r2SCAN-D4//ωB97X-D3(BJ) run on reaction Rh(OAc)(g) → Rh(g) + OAc(g) (remark: not checked against measurements; a ground state's spin is unsure; an atom's spin-orbit lowering may be too small) finished: bond dissociation energy at 0 K = 3.34 eV
CCSD(T)//ωB97X-D3(BJ) run on gas-phase ion-pair formation e⁻ + Sc(OMe) → Sc⁺ + OCH3⁻ + e⁻ (remark: not checked against measurements; spin-contaminated) finished: thermochemical threshold energy at 0 K = 9.78 eV
transition-state theory with Eckart tunneling on ωB97M-V//ωB97X-D3(BJ) run on the gas-phase protolysis TiI4 + HN(CH3)2 → Ti(N(CH3)2)I3 + HI (remark: this method missed its lab check on rates) finished: log10 of the reaction probability per collision (100 °C, high-pressure limit) = -8.0, log10 of the reaction probability per collision (200 °C, high-pressure limit) = -7.2, log10 of the reaction probability per collision (300 °C, high-pressure limit) = -6.6, log10 of the reaction probability per collision (400 °C, high-pressure limit) = -6.2
PBEsol on HSE06 geometries run on monoclinic HfO2(001) film on an amorphous SiO2 substrate, O vacancy with added 2 H (charge 0; 0.3 Å into the amorphous SiO2 from the interface; nearest its centre are O at 1.8 Å, H at 2.0 Å and O at 2.2 Å) in a stack (remark: atoms' shifts narrowly missed their lab check; one small model of the interface; atoms move off their sites) finished: initial-state O 1s binding-energy shift caused by the defect (one atom 2.8 Å from the defect's centre) = 0.00 eV, initial-state Hf 4f binding-energy shift caused by the defect (one atom 2.8 Å from the defect's centre) = -0.27 eV, initial-state O 1s binding-energy shift caused by the defect (one atom 2.9 Å from the defect's centre) = 0.04 eV, initial-state Hf 4f binding-energy shift caused by the defect (one atom 3.3 Å from the defect's centre) = -0.09 eV, initial-state O 1s binding-energy shift caused by the defect (one atom 3.7 Å from the defect's centre) = 1.38 eV, initial-state O 1s binding-energy shift caused by the defect (one atom 4.0 Å from the defect's centre) = -0.28 eV
PBEsol on HSE06 geometries run on low quartz (SiO2), C-on-O substitution neighboring F in an interstitial position, charge 0, spin 1/2, about C1 symmetry, nucleus: Si with 3 O at 1.61 Å and 1 C at 1.82 Å, 1.82 Å from the atom with the most spin, mean of 2 alike (remark: the isotropic part lacks core polarization) finished: isotropic ²⁹Si hyperfine coupling a = 40.6 MHz, axial ²⁹Si hyperfine coupling b (A∥ = a + 2b) = -2.02 MHz
scalar-relativistic Hartree-Fock run on neutral Pd atom interacting with a neutral Re atom in vacuum, lowest state found, referenced to the free atoms (remark: not checked against measurements) finished: interaction energy (0.9 Å apart) = 405.7 eV, interaction energy (1 Å apart) = 245.9 eV
DFT-HSE06 run on beta-Ga2O3 in C2/m, As on Ga's site, in its lowest form at each charge (remark: not checked against measurements) finished: change in formation energy at a hydrostatic volume change of -1.5% (charge +2, Fermi level at the valence band top) = 23 meV, change in formation energy at a hydrostatic volume change of +1.5% (charge +2, Fermi level at the valence band top) = -28 meV, change in formation energy at -2% biaxial strain in the (001) plane (charge +2, Fermi level at the valence band top) = 36 meV, change in formation energy at +2% biaxial strain in the (001) plane (charge +2, Fermi level at the valence band top) = 124 meV, change in formation energy at -1% strain under uniaxial stress along [100] (charge +2, Fermi level at the valence band top) = 13 meV, change in formation energy at +1% strain under uniaxial stress along [100] (charge +2, Fermi level at the valence band top) = -16 meV
ωB97M-V//r2SCAN+rVV10 run on LaF3 (0001) surface, reaction La(NH3)2* + 3 F* → La vacancy + LaF3(NH3)2(g) at a top La atom (originally bonded to 9 F), cell area 1.33 nm² (remark: not checked against measurements; a state may be metastable) finished: desorption energy of the etch product = 5.77 eV
r2SCAN with semicore states run on a-GaZnO (Ga:Zn = 1:1), O atom (bonded to 3 Zn at 1.84 to 1.91 Å), pristine structure from quench run 2 (remark: such values missed their lab check; a learned potential made the glass) finished: quadrupole coupling C_Q of ¹⁷O = 4.98 MHz
scalar-relativistic CCSD(T) run on neutral N atom interacting with a neutral Kr atom in vacuum, lowest state found, referenced to the free atoms (remark: not checked against measurements) finished: interaction energy (0.4 Å apart) = 1028.3 eV, interaction energy (0.45 Å apart) = 743.5 eV, interaction energy (0.6 Å apart) = 324.9 eV, interaction energy (0.7 Å apart) = 200.8 eV, interaction energy (0.8 Å apart) = 123.5 eV, interaction energy (0.9 Å apart) = 75.12 eV
rev-vdW-DF2 on r2SCAN+rVV10 geometries run on silicon-rich hydrogenated amorphous silicon nitride (SiN:H) with 13% H (modelled as Si52N56H16), reaction Si-H + H2O → Si-OH + H2 of one molecule with one Si-H bond, lowest found in a search over such bonds (remark: barely checked against measurements; the glass is a bond-switching model; probably about 0.2 eV too low, to judge by coupled cluster on molecules) finished: transition-state energy (relative to the free gas and the empty glass) = 0.70 eV
LC-ωPBE-D3(BJ)/SMD//B3LYP-D4 with no outer waters run on the aqueous equilibrium [Ga(H2O)6]³⁺ + H2NSO3⁻ ⇌ [Ga(H2NSO3)(H2O)5]²⁺ + H2O, ligand, in any protonation state: sulfamate (remark: the same calculation in ωB97M-V/SMD missed its lab check; the method's mean absolute error on like measurements is 8.8 log units) finished: log10 of the binding constant at 25 °C = 4.4
DFT-r2SCAN run on orthorhombic CaSi in Cmcm, Si vacancy defect finished: relaxation volume (96-site supercell) = 3.5 Å³
HSE06 on r2SCAN+rVV10 geometries run on Gd in place of Hf at the 180° domain wall on (100) in polar orthorhombic (Pca21) HfO2, with the tetragonal pattern kept and the polar layers in register, charge -1, defect at (0, 0, 0) of the non-polar parent's cell, one defect per 51 Å² of wall, wall moving with oxygen staying in its cation tetrahedron (remark: not checked against measurements; depends on the cell's width) finished: barrier for the same area of wall without the defect = 0.337 eV
RPBE ΔSCF on r2SCAN+rVV10 geometries run on adsorbate-free Mo (110) facet, Cl atom (bonded to Si, and to Mo of the surface) of intact adsorbed SiH2Cl2, at a coverage of 0.89/nm² (remark: not checked against measurements; at best metastable, as a reacted form is lower) finished: core-level Cl 2p3/2 binding-energy shift (relative to Cl bonded to Si in gaseous SiH2Cl2, after adding the adsorbate-free surface's work function) = -3.04 eV
DFT-HSE06 run on cubic Bi2Pd3S2 in I213, r2SCAN lattice parameters and atomic positions finished: product ρλ of resistivity and mean free path (constant mean free path) = 29.6 ×10⁻¹⁶ Ω m²
DFT-PBEsol run on Pt2CuIn in P4/mmm, r2SCAN structure finished: mean Fermi velocity = 7.88 ×10⁵ m/s
LAK ΔSCF on r2SCAN geometries run on InGaZnO4 (amorphous, low density, 5.53 g/cm³), In atom (with a share of the trapped electrons; neighbours O at 2.06, 2.15 and 2.49 Å; nearest metal Zn at 2.56 Å; 1.89 Å from the defect) at an O vacancy holding one H (charge -1; as H on metal; the missing O was bonded to 1 In and 2 Zn; nearest metals Zn at 1.2 Å, In at 1.9 Å, Zn at 2.1 Å, Ga at 3.1 Å and Zn at 3.7 Å) (remark: not checked against measurements; a learned potential made the glass; metals trap two of the electrons, and in HSE06 such forms are almost never as stable as charge +1; includes a lasting rearrangement of the glass; without the cell's charged background, about 0.2 eV higher per unit of positive charge) finished: core-level In 3d binding-energy shift (relative to its element's mean in the defect-free film) = -0.40 eV
DFT-HSE06 run on monoclinic (P21/c) Hf0.5Zr0.5O2 where Y and Ce occupy 12.5% and 6.25% of the cation sites and compensating vacancies occupy 3.12% of the O sites, relaxed lattice parameters and positions (zero stress), one Hf13Zr13Y4Ce2O62 SQS, no configurational averaging (remark: not checked against measurements; the monoclinic phase is strongly distorted) finished: mean optical permittivity = 4.29
DFT (LDA) run on Y-doped wurtzite AlN with Y on 16.7% of cation sites, (0001) film, in-plane biaxial strain +3%, a single quasi-random Al40Y8N48 configuration (remark: not checked against measurements) finished: longitudinal sound speed along c at open circuit = 8.75 km/s
DFT-r2SCAN run on amorphous InGaZnO_x (In/Ga/Zn molar ratio 3/1/1), O atom (neighbours In at 2.09 Å (which has 4 O), In at 2.21 Å (6 O), In at 2.26 Å (6 O), In at 2.27 Å (4 O); 2.47 Å from the defect) at an O vacancy (charge +1; the missing O was bonded to 2 In and 2 Zn; nearest metals Zn at 1.7 Å, In at 2.1 Å, Zn at 2.3 Å, In at 2.4 Å and In at 3.8 Å) (remark: not checked against measurements; a learned potential made the glass; it may ionize in a larger cell; this form is never the stable one in HSE06) finished: isotropic ¹⁷O hyperfine coupling = -81.0 MHz, principal ¹⁷O hyperfine value (smallest in size) = -68.0 MHz, principal ¹⁷O hyperfine value (middle in size) = -69.0 MHz, principal ¹⁷O hyperfine value (largest in size) = -105 MHz
RPBE//rev-vdW-DF2 run on CH3O adsorbed on Si-terminated ZrSi2(021) (axes c < a < b) (remark: the same calculation in rev-vdW-DF2 missed its lab check) finished: formation energy (against CH4(g), H2O(g) and H2(g)) = 0.24 eV
optB88-vdW//rev-vdW-DF2 run on the reaction CH3CO* → CH3C* + O* on Al/Co-terminated CoAl(110) (remark: the same calculation in rev-vdW-DF2 missed its lab check) finished: activation barrier from the adsorbed reactant = 0.44 eV
DFT-PBEsol run on wurtzite GaN with Sr on 4.17% of the cation sites and Sn on 4.17% of the cation sites, stress-free, one quasi-random Ga44Sr2Sn2N48 cell (remark: not checked against measurements) finished: static permittivity perpendicular to c (at fixed strain) = 10.69, static permittivity along c (at fixed strain) = 11.99
HSE06 ΔSCF on r2SCAN geometries run on bixbyite In2O3, Zr-on-In substitution, charge +1, on the In site with 6 O at 2.13 to 2.23 Å, atom: In with 6 O at 2.16 to 2.24 Å, 3.4 Å from the defect (remark: such values missed their lab check, which had only other elements) finished: core-level In 3d binding-energy shift (relative to the same site in the perfect crystal) = 0.45 eV, core-level In 3d binding-energy shift (relative to the mean over In's sites in the perfect crystal) = 0.40 eV
DFT-r2SCAN run on amorphous In_1Sn_1Zn_1O_x (remark: a learned potential made the glass; not checked against measurements) finished: share of linked metal-oxygen polyhedra that share a corner = 74 %, share of linked metal-oxygen polyhedra that share an edge = 25 %, share of linked metal-oxygen polyhedra that share a face = 1 %
ωB97M-V/SMD//B3LYP-D4 run on second intermediate in the aqueous cleavage of the Si-N bond of Si(SiH3)(NH2)2-NHSiH3 (a cluster model of silicon-rich nitride) by acid hydrolysis with H3O⁺, 3 further explicit waters, etchant at 1 mol/L, associative path; at this point: adduct finished: Si-N Wiberg bond order (bond to the leaving group) = 0.71, intrinsic atomic orbital charge on the central Si = 1.37 e, intrinsic atomic orbital charge on the leaving N = -1.13 e, Si-O Wiberg bond order (new bond) = 0.56
r2SCAN ΔSCF on r2SCAN+rVV10 geometries run on hydroxylated α-Al2O3(0001) surface with 15.3 bridging OH groups per nm², F atom (bonded to P; accepting 2 H bonds from O; one of 4 alike) of intact adsorbed PF5, at a coverage of 0.73/nm² (remark: its lab check passed, but had no case like this; at best metastable, as a reacted form is lower; a bond of the surface opens) finished: core-level F 1s binding energy (from the vacuum level of the adsorbate-free surface, calibrated to one measured line) = 690.89 eV
DFT-r2SCAN run on cubic Ag in Fm-3m, exchange of a solute Ga atom with a neighboring Ag vacancy, d = 2.9 Å, Δ(x, y, z) = (0, 0.5, 0.5) in fractional coordinates (remark: not checked against measurements) finished: energy barrier = 0.29 eV
transition-state theory on r2SCAN+rVV10 run on hydrogenated amorphous silicon carbide (a-SiC:H, 42 at.% H, Si40C44H60 cell), reaction Si-CH3 + HF → Si-F + CH4 of one molecule with one Si-CH3 bond, at one 1.88 Å bond picked for a low transition state, with the attacked Si bonded to 2 C and 2 Si, and the leaving C to 3 H and 1 Si at angles of 108°, 109° and 114° to the bond (remark: not checked against measurements; the glass is a bond-switching model; no tunnelling or back reaction) finished: log10 of the prefactor in s⁻¹ (including the zero-point term, 900 °C) = 12.4
DFT-HSE06 run on zinc-blende GaSb, N in an interstitial position (remark: an unsure finite-size correction; a lower state may be missing; spin-orbit coupling matters here, and is left out; this method missed its lab check) finished: transition level above valence band (0/-1) = 0.36 eV, transition level below conduction band (0/-1) = 0.52 eV
r2SCAN ΔSCF on r2SCAN+rVV10 geometries run on Si(100)-(2×1) with the dangling bond of every dimer atom saturated by one H, Cl atom (in Cl3Sn; bonded to Sn; one of 3 alike) of reacted SnCl4 (split into Cl3Sn (on Si) and Cl (on Si)), at a coverage of 0.85/nm² (remark: its lab check passed, but had no case like this; other products may be lower) finished: core-level Cl 2p3/2 binding energy (from the vacuum level of the adsorbate-free surface, calibrated to one measured line) = 203.35 eV